{"compound": "pristine W(110)", "system": "reaction Mo(cht)(CO)3 → C10H7MoO3* + H* (by C-H scission; Mo(cht)(CO)3 = tricarbonyl(cycloheptatriene)molybdenum) at a full inhibitor layer of butanal (bound by butanal → C4H7O* + ½ H2; 4.0 per nm²), 1.48 nm² supercell", "method": "r2SCAN+rVV10", "Bader charge of the reacting W atom at the transition state [e]": 0.11, "Bader charge of the reacting C atom at the transition state [e]": -0.01, "Bader charge of the reacting H atom at the transition state [e]": -0.21}